Computed values

| compound | space group | case | functional | remark | result |
|---|---|---|---|---|---|
| Sr3Ti2AlO9 | P-3m1 | neutral O vacancy (next to 1 Al and 1 Ti), 45-atom cell, from the pure elements | PBEsol | - | energy of formation 0.15 eV |
| Ag2Al | P4/nmm | Pt_Ag (next to 12 Ag), 1 in 16 | PBEsol | doubtful | density of states within about 0.4 eV of the Fermi energy 0.360 states/eV per atom |
| rock-salt GaTe | Fm-3m | Si substituting for Ga, 1 in 27 | r²SCAN+SOC | doubtful | density of states within about 0.4 eV of the Fermi energy 0.465 states/eV per atom |
| Ta4Nb2C3 | P3m1 | N_C (site 1 of 3), 1 in 12 | r²SCAN+SOC | - | density of states within about 0.4 eV of the Fermi energy 0.288 states/eV per atom |
| Ti5V3O16 | P1 | - | HSE06 | - | largest atomic spin magnetic moment 0.827 μ_B |
| Sc4Al3N7 | Cm | - | HSE06 | - | calculated largest energy gap near the Fermi level 1.652 eV; calculated E_gap (HOMO-LUMO) 1.652 eV |
| Hf4CN | I4_1md | (100)-oriented surface, 11.3 Å film | LDA | - | calculated electronic band gap 0.00 eV |
| ordered Cd0.125Hg0.125Zn0.75Se | P-42m | - | LDA | - | calculated largest energy gap near the Fermi level 0.627 eV; calculated E_gap (HOMO-LUMO) 0.627 eV |